Simulation summary

1. MgSiN₂(10-10) (space group R-3m), 6.5 Å thin film: MS2 calculated band gap 0.00 eV [experiment: bulk MgSiN2 (Pna21): band gap = 5.6 eV (X-ray emission and absorption)]
2. anti-Ruddlesden-Popper Ca₄Sb₂O: rSCAN hole mass (harmonic mean over directions) 0.291 m_e
3. Mo₅Nb(010) (space group Cmmm), 20.0 Å thin film: DFT (PBE) density of states within about 0.2 eV of the Fermi level 0.645 states/eV per atom
4. Mo₂SSe₃ (space group P-3m1), neutral S self-interstitial, periodic cell with 36 atoms: DFT-LDA calculated gap between filled and empty levels 0.000 eV
5. covellite CuS (space group P6₃/mmc), Ag substitutional on Cu (3-fold site), x_Ag = 4.17%: DFT (PBEsol) density of states within about 0.4 eV of the Fermi level 0.306 states/eV per atom
6. Ge₂Sn₃SiN₈ (space group Pm): r2SCAN meta-GGA calculated widest gap near the Fermi level 1.446 eV, calculated gap between filled and empty levels 1.446 eV
7. ZnCdO₂ (space group P3m1), Al substitutional on Zn, ε_biaxial = -2.4%, strain plane (0001) in the ordered-cell basis, doping level 1/9: PET-OMat-S+D3(BJ) (machine-learned potential) substitution energy -3.73 eV
8. Al₂MgO₄ (space group R3m), N substitutional on O (site 2 of 4), 1/16 substitution: DFT-LDA net spin moment of the cell 1 μB, largest spin moment on one atom 0.254 μB